Simulation summary

Compound & Space group & Case & Theory & Remark & Result \\
\hline
Zn8SeTe7 & P3m1, no. 156 & neutral vacant Te site (site 2 of 7), pure-element reservoirs, 48-atom supercell & LDA & doubtful: it includes the strain energy of another functional's geometry & defect formation enthalpy ΔHf 3.37 eV \\
CaYS2 & P63/mmc, no. 194 & (11-20) surface plane, 5.8 Å slab & SevenNet-0 (machine-learned potential) & - & surface formation energy 0.75 J/m2 \\